DFT results

- protonolysis reaction W(NH2)3F3(g) + NH3(g) → W(NH2)4F2(g) + HF(g): ωB97X-D3(BJ) W-N distance (new bond in the first product) 1.95 Å, W-N Mayer bond order (new bond in the first product) 1.21, Hirshfeld charge on the W in the first product 0.76 e, H-F distance (new bond in the second product) 0.93 Å, H-F Mayer bond order (new bond in the second product) 0.97
- first activated complex in the wet etching of the W-N bond of WO2(OH)-NHWO2OH, a cluster for the oxidised surface of a W nitride, by H3PO4 in water, 3 further explicit waters, etchant at 1 mol/L, a path on which the metal first binds the new group; at this point: W-O forms and H transfer: B3LYP-D4/C-PCM W-N distance (bond to the leaving group) 2.215 Å, magnitude of the imaginary frequency 48 cm-1, W-O distance (forming bond) 2.781 Å, angle between the forming bond and the bond to the leaving group 94 degrees